First-principles data

DFT (r2SCAN) gives a (110)-oriented Heusler Co₂MnSi surface in Fm3̄m (Co₂MnSi termination above Co₂MnSi) a Co surface-atom displacement along the outward normal, referenced to the slab center of 0.00 Å, a Mn surface-atom displacement along the outward normal, referenced to the slab center of 0.07 Å and a Si surface-atom displacement along the outward normal, referenced to the slab center of -0.09 Å.
DFT (r2SCAN) gives the (101̄0) facet of trigonal lanthanum aluminum oxide (La₉Al₃O₂) in P3̄m1 (half a plane of LaAl termination above 2 La) an Al surface-atom displacement along the outward normal, referenced to the slab center of -0.47 Å and a La surface-atom displacement along the outward normal, referenced to the slab center of -0.17 Å.
r2SCAN+rVV10 gives a (110)-oriented orthorhombic C₄H₇InO₅ surface in Cmcm (H termination above 2 H, C, CH, HO₂ and C) a H surface-atom displacement along the outward normal, referenced to the slab center of -0.01 Å.
DFT (r2SCAN) predicts that a (101)-oriented α-BiO₄Ta surface (Bi termination above O) has a Bi surface-atom displacement along the outward normal, referenced to the slab center of -0.14 Å.
DFT (r2SCAN) predicts that the (110) facet of tetragonal barium platinum silicide (BaPt₄Si₄) in I4/m (half a plane of Ba termination above Pt) has a Ba surface-atom displacement along the outward normal, referenced to the slab center of -0.08 Å.
r2SCAN+rVV10 gives the (101) facet of tetragonal gallium telluride (Ga₂Te₅) in I4/m (Te termination above Ga) a Te surface-atom displacement along the outward normal, referenced to the slab center of 0.27 Å.
DFT (r2SCAN) predicts that a (001)-oriented stannite-type Cu₂MnS₄Sn surface (half a plane of Cu termination above 2 S) has a Cu surface-atom displacement along the outward normal, referenced to the slab center of -1.10 Å.
r2SCAN+U predicts that a (100)-oriented monoclinic O₂W surface in P2₁/c (O termination above W) has an O surface-atom displacement along the outward normal, referenced to the slab center of 0.19 Å.
DFT (r2SCAN) predicts that the (101) facet of tetragonal calcium palladium silicide (CaPd₂Si₂) in I4/mmm (half a plane of Ca termination above Pd) has a Ca surface-atom displacement along the outward normal, referenced to the slab center of -0.20 Å.
r2SCAN+rVV10 predicts that the (103) facet of tetragonal BaMg₂Bi₂ intermetallic in I4/mmm (Mg termination above Bi) has a Mg surface-atom displacement along the outward normal, referenced to the slab center of -0.11 Å.
DFT (r2SCAN) gives the (100) facet of orthorhombic strontium thulium oxide (SrTm₂O₄) in Pnma (half a plane of Sr termination above O, O, Tm₂O, O, O, Tm₂O, O, O, 2 Sr and O) a Sr surface-atom displacement along the outward normal, referenced to the slab center of -0.22 Å.
r2SCAN+U gives a (110)-oriented ReO3-type F₃Fe surface in Pm3̄m (half a plane of FeF termination above 2 F) a Fe surface-atom displacement along the outward normal, referenced to the slab center of -1.01 Å and a F surface-atom displacement along the outward normal, referenced to the slab center of 0.74 Å.